First-principles data

When wurtzite-derived Zn₃MoN₄ is calculated with MPB, on r2SCAN with the gap of HSE06, the smallest distance between the centers of two waveguides for 532 nm light is 508 nm. When Sr₁₄Nb₆O₂₉ (space group P1) is calculated with r2SCAN+rVV10, the maximum acousto-optic figure of merit M_2 for longitudinal waves is 4.48 10⁻¹⁵ s³/kg, the Brillouin figure (n⁷p²/ρv)_max is 166.1 10⁻⁹ m² s/kg and the dn_avg/dP is 8.13 10⁻³ per GPa. When Y₃Bi₂Te (space group P3̄m1) (wavelength: 1340, thickness: 10) is calculated with r2SCAN+rVV10, the b* (yellowness/blueness) is 0.0, the chroma C* is 3, the solar-weighted absorptance of a planar surface is 61 %, the T_vis (daylight, 10 nm thick film) is 36 %, the width of the energy window where the principal components of Re ε differ in sign is 0.00 eV and the reflectivity difference ΔR between polarisations at λ = 1340 nm is 20 points. When magnesium telluride (space group F4̄3m) is calculated with HSE06, the lattice thermal conductivity along the most conductive direction at 300 K from the Boltzmann transport equation with HSE06 is 17.69 W/(m·K). When Cu2Cd3(PO4)4 (space group P1) is calculated with r2SCAN+U, the average volume per atom is 13.0 A^3/atom. We ran r2SCAN0 on MgGaF5 (space group P1) and found that its net magnetic moment μ is 0.00 μ_B/atom. When calcium tellurate (space group Pbcn) is calculated with r2SCAN, the κ_L along a at 300 K (BTE, r2SCAN) is 4.95 W/(m·K), the κ_ph(300 K) parallel to b from the Peierls–Boltzmann equation at the r²SCAN level is 4.23 W/(m·K), the κ_ph ∥ c (300 K, BTE, r2SCAN) is 7.73 W/(m·K), the thermal-conductivity-weighted median phonon mean free path at 300 K from r2SCAN BTE calculations is 52.6 nm, the average lattice thermal conductivity κ_L at 300 K without isotope scattering (Boltzmann transport equation, r2SCAN) is 5.70 W/(m·K) and the four-phonon (4ph) share of scattering among the phonons responsible for heat transport at 300 K from the Peierls–Boltzmann equation in r2SCAN is 3.7 %. We ran r2SCAN on Ni₃PtSi₄ (space group P2₁/m) and found that its average volume per atom is 12.7 A^3/atom. When ScAlGe (space group Cmcm) is calculated with r2SCAN, the shear elastic modulus is 63 GPa and the Young's modulus is 155 GPa. When CuGaTeSe (space group I212121) (temperature: 300) is calculated with Boltzmann equation in PET-MAD, on a structure that the potential relaxed and DFT didn't, the relative weight of the Wigner coherence term in κ_lat at 300 K (BTE with an ML interatomic potential) is 1.32 %, the relative weight of the four-phonon channel in the scattering of phonons that carry heat, from MLIP-based Boltzmann transport at 300 K is 13.8 %, the MFP below which phonons contribute 50% of κ_lat at 300 K (ML potential, BTE) is 136.0 nm, the a-axis lattice thermal conductivity at 300 K (BTE, machine-learned potential) is 7.00 W/(m·K), the lattice thermal conductivity κ_b at 300 K from BTE calculations with an ML potential is 7.15 W/(m·K) and the lattice thermal conductivity along the c axis at 300 K (BTE, MLIP) is 7.37 W/(m·K). When Ba₈In₂Ga (space group P1̄) is calculated with PBEsol, the mass per unit volume is 5.09 g/cc, the formation energy ΔE_cp relative to the most competing phases is 20 meV atom⁻¹ and the D(E_F) is 0.76 per eV per atom. When L10 CoPt is calculated with r2SCAN, Reuss's bound at 300 K, the Reuss bulk modulus K_R at 300 K (r2SCAN) is 211.2 GPa. When Au₂InGa₂ (space group P3̄m1) is calculated with r2SCAN+rVV10, the current spin polarisation (positive for majority spin) is 0.00 %, the square root of the Fermi-surface average of v_F² is 12.14 10⁵ m/s, the ω_p,min over all directions is 7.27 eV, the ρ × λ is 10.0 10⁻¹⁶ Ω m², the resistivity–mean free path product along the most favorable axis is 9.4 10⁻¹⁶ Ω m² and the resistivity × electron MFP, worst axis is 11.5 10⁻¹⁶ Ω m². When NaAg₆Al₆ (space group Immm) is calculated with r2SCAN, the E_f is -0.04 eV/atom. We ran r2SCAN, harmonic on ordered Hg₀.₅Zn₀.₅Se₀.₅S₀.₅ (space group R3m) (element: Hg) and found that its r2SCAN wavenumber of the lowest Γ-point optical phonon (negative when imaginary) is 34 cm-1, its highest Γ-point phonon frequency without LO-TO splitting (r2SCAN) is 294 cm-1, its minimum r2SCAN phonon frequency at cell-doubling zone-boundary points (negative if imaginary) is 21 cm-1, its frequency of the most unstable phonon mode from r2SCAN (negative, or 0 if all modes are stable) is 0 cm-1, its highest phonon frequency calculated with r2SCAN is 322 cm-1 and its mean phonon wavenumber at the r²SCAN level is 151 cm-1. We ran HSE06 on NaTaN₂ (space group Fd3̄m) and found that its calculated bandgap is 0.96 eV. When Zr₄Al₂S (space group Amm2) is calculated with r2SCAN+rVV10, from the optical spectrum, the plasma frequency of the conduction electrons is 3.03 eV. We ran r2SCAN on LuFe4Al8 (space group I4/mmm) and found that its incompressibility is 122 GPa. When Lu₄S₃ (space group R3̄m) is calculated with r2SCAN, the lowest principal value of ρ_e-ph at 300 K from the r2SCAN functional is 55.88 μΩ·cm. We ran r2SCAN on Ca2ScNbO6 (space group P21/c) and found that its mass per unit volume is 4.28 g/cc, its formation energy ΔE_cp relative to the most competing phases is -25 meV atom⁻¹ and its cohesive energy per atom is 6.59 eV/atom. When RbCuZrTe₃ (space group Cmcm) is calculated with r2SCAN, the incompressibility is 27 GPa. We ran HSE06 on ZnBe₂Te₃ (space group Cc) and found that its lattice thermal conductivity along the most conductive direction at 300 K from the Boltzmann transport equation with HSE06 is 19.01 W/(m·K). We ran Boltzmann equation in r2SCAN on stannite Cu₂ZnSiTe₄ and found that its relative coherence contribution to the lattice thermal conductivity at 300 K (BTE, r2SCAN) is 1.38 %, its κ_ph anisotropy ratio (max/min, 300 K, r2SCAN-BTE) is 1.26, its 300 K lattice thermal conductivity (LTC) in the lowest-κ direction from r2SCAN Boltzmann transport calculations is 7.30 W/(m·K), its ⟨Γ/ω⟩ (phonon BTE, r2SCAN, 300 K) is 1.02 % and its r2SCAN direction-averaged lattice thermal conductivity κ_L at 300 K is 8.6 W/(m·K). We ran r2SCAN on Ti4CrTe2 (space group I4/mcm) and found that its average volume per atom is 19.0 A^3/atom.